Within PBEsol, trigonal NbV₅ (P3̄m1, No. 164) is found to have a mean density of states in a window of roughly ±0.2 eV centred on EF of 1.607 states/eV per atom, a G_VRH of 40.85 GPa, an aggregate Young's modulus Y (VRH) of 114.4 GPa, a single-crystal elastic constant C11 of 242.9 GPa, a single-crystal elastic constant C12 of 160.5 GPa and a single-crystal elastic constant C13 of 172.5 GPa.

Within r2SCAN+D3(BJ), TaW2S4Se2 (Cm) is found to have a mean density of states in a window of roughly ±0.2 eV centred on EF of 0.315 states/eV per atom.

The (1 1 0) surface plane of tetragonal TiV₂ (I4/mmm, No. 139) (4.3 Å film) was studied in r2SCAN+D3(BJ)-ATM, where its mean density of states in a window of roughly ±0.2 eV centred on EF equals 1.736 states/eV per atom.

Within r²SCAN, the (1 0 0) surface plane of tetragonal AlAu₂BaGa (P4/nmm, No. 129) (9.2 Å film) is found to have a mean density of states in a window of roughly ±0.2 eV centred on EF of 0.640 states/eV per atom.

tetragonal AlCuNiZn (P4mm, No. 99) was studied in HISS, where its mean density of states in a window of roughly ±0.2 eV centred on EF equals 0.244 states/eV per atom and its average Fermi velocity equals 11.71 10⁵ m/s.

Within r2SCAN+rVV10, a (100) slab of B₂Ru (about 10 Å thick) is found to have a mean density of states in a window of roughly ±0.2 eV centred on EF of 0.260 states/eV per atom.

Within BLYP, the (001) surface of HfPdAu2 (Pmmn) (20.0 Å film) is found to have a mean density of states in a window of roughly ±0.2 eV centred on EF of 0.475 states/eV per atom.

Within rev-vdW-DF2, TiTaMoAl (P4mm) is found to have a mean density of states in a window of roughly ±0.2 eV centred on EF of 0.514 states/eV per atom and an average Fermi velocity of 3.068 10⁵ m/s.

Within HSE06, the (11-20) surface of Ir3Ni (P-6m2) (8.1 Å film) is found to have a mean density of states in a window of roughly ±0.2 eV centred on EF of 0.734 states/eV per atom.

Within BLYP, a (100) slab of Fe₇Ni₃ (about 13 Å thick ({110} on the underlying cubic axes)) is found to have a mean density of states in a window of roughly ±0.2 eV centred on EF of 1.049 states/eV per atom, a spin polarization P close to the Fermi level of -47.23 % and a largest on-site spin moment of 2.979 Bohr magnetons.

Within r2SCAN+rVV10, the (112̄0) surface plane of rhombohedral Co₃Cu (R3̄m, No. 166) (3.7 Å film) is found to have a mean density of states in a window of roughly ±0.2 eV centred on EF of 0.699 states/eV per atom and a largest on-site spin moment of 2.104 Bohr magnetons.

rhombohedral Sc₂SeTe (R3̄m, No. 166) was studied in HISS, where its mean density of states in a window of roughly ±0.2 eV centred on EF equals 0.412 states/eV per atom and its average Fermi velocity equals 4.155 10⁵ m/s.

Within r²SCAN, the (0 1 0) surface plane of monoclinic CoRhSe₄Ti (Cm, No. 8) (8.7 Å film) is found to have a mean density of states in a window of roughly ±0.2 eV centred on EF of 0.308 states/eV per atom, a spin polarization P close to the Fermi level of -0.39 % and a largest on-site spin moment of 2.026 Bohr magnetons.

Within HSE06, the (10-10) surface of Sc6RuGa2 (P-62m) (19.8 Å film) is found to have a mean density of states in a window of roughly ±0.2 eV centred on EF of 0.681 states/eV per atom.

Within r²SCAN, the (1 0 1) surface plane of tetragonal Ba₅CaMg₄ (P4/mmm, No. 123) (16.7 Å film) is found to have a mean density of states in a window of roughly ±0.2 eV centred on EF of 1.153 states/eV per atom.

Within r2SCAN+rVV10+SOC, an atomically thin sheet of monoclinic Mo₂SeTe₃ (Pm, No. 6) (3 layers) is found to have a mean density of states in a window of roughly ±0.2 eV centred on EF of 0.232 states/eV per atom.

Within SCAN+rVV10, a (001) film of CaRhSn2 (about 15 Å thick, with Pb for the outermost Sn) is found to have a mean density of states in a window of roughly ±0.2 eV centred on EF of 0.458 states/eV per atom.

Within PBEsol, the (101̄0) surface plane of trigonal F₆Hg₂Nb (P3̄1m, No. 162) (13.0 Å film) is found to have a mean density of states in a window of roughly ±0.2 eV centred on EF of 0.104 states/eV per atom.

Within rVV10, an atomically thin sheet of orthorhombic Cl₂OOs (Immm, No. 71) (2 layers) is found to have a mean density of states in a window of roughly ±0.2 eV centred on EF of 0.234 states/eV per atom.

Within optB86b-vdW, trigonal Hf₂N₃Sc (P3̄m1, No. 164) is found to have a mean density of states in a window of roughly ±0.2 eV centred on EF of 0.254 states/eV per atom.

Within PBEsol, trigonal Co₂La₆Ni (P3̄1m, No. 162) is found to have a mean density of states in a window of roughly ±0.2 eV centred on EF of 1.045 states/eV per atom.

Within HSE06, the (0 1 0) surface plane of orthorhombic AgAl₂MgSr (Imm2, No. 44) (6.8 Å film) is found to have a mean density of states in a window of roughly ±0.2 eV centred on EF of 0.573 states/eV per atom.

The (1 0 0) surface plane of tetragonal Bi₂CuY (P4/nmm, No. 129) (6.7 Å film) was studied in HSE06, where its mean density of states in a window of roughly ±0.2 eV centred on EF equals 0.392 states/eV per atom.

Within PBEsol, the (112̄0) surface plane of rhombohedral Ba₂CaSr (R3m, No. 160) (4.2 Å film) (remark: doubtful: the cells may differ in a second way, such as a distortion that only some of them made, so their differences needn't come from the stated change) is found to have a mean density of states in a window of roughly ±0.2 eV centred on EF of 1.995 states/eV per atom.